DFT results

[SevenNet-0 (machine-learned potential)] HfZrSi2O8 [I-4m2], Ge substituting for Si (site 2 of 2), 1 in 8: substitutional energy = 3.70 eV
[PET-OMAD-S+D3(BJ) (machine-learned potential)] Ga6As5Bi [Cm, #8], zinc on the gallium site (site 2 of 6), 1 of 18 replaced: substitutional energy = 0.38 eV
[GGA-PBEsol] orthorhombic tridymite (SiO2) [C2221], Al substituting for Si, 1 in 12: substitutional energy = 2.64 eV
[PBE+D3(BJ)] Al3Ga2As4Sb [Cm, #8], tin on the gallium site (next to 1 As and 3 Sb), 1 of 6 replaced (remark: doubtful: it includes the strain energy of another functional's geometry): substitutional energy = 1.31 eV